{"formula": "bare NiO(100) surface", "case": "recoil ejection of O from the surface, topmost O, bonded to 5 Ni atoms of the slab, initial velocity along the outward normal, 1.38 nm² supercell, T = 0 K", "xc": "r2SCAN molecular dynamics", "remark": "not checked against measurements", "estimated outward translational energy of the desorbed O atom after a recoil of 7.579 eV [eV]": 0.38, "estimated outward translational energy of the desorbed O atom after a recoil of 9.989 eV [eV]": 2.79}